LaRhSi2 in Cmcm / r2SCAN / CIE 1976 lightness 74 / redness (a*) -1 / colour coordinate b* 4 / CIE 1976 a,b chroma 4